compound; system; functional; remark; shortest bond from adsorbate Cl to surface Ir [angstrom]
SiH2Cl2 on clean IrO2(110); coverage 0.83 per nm², intact; vdW-DF2; "the thin slab distorts; at best metastable, as a reacted form is lower in r2SCAN+rVV10"; 2.60